Computed values

[one-shot HSE06 on r2SCAN+rVV10 orbitals and geometries] free-standing ZrO2 slab (parent phase: tetragonal P42/nmc, orientation: (101), cation layers: 6), indices based on a 3.6 × 3.6 × 5.2 Å cell, adsorbate-free, 1 Hf on the Zr sublattice per 45 Å² cell, dopants in the second cation plane from the surface (remark: the same calculation in r2SCAN+rVV10 missed its lab check): segregation energy from the film's middle (negative if favorable) = -0.009 eV per Hf